## AgInRuH6 in P312
DFT-r2SCAN results
ΔHf: 0.1 eV atom⁻¹

## Mg2IrCuN2 in Pmmm
DFT-PBEsol results
ΔHf: -0.2 eV atom⁻¹